Computed values

Calculations on a slab model of the (110) surface of HfO₂ (approx. thickness 11 Å, S instead of the outermost O) with HSE yield a calculated direct band gap of 0.689 eV.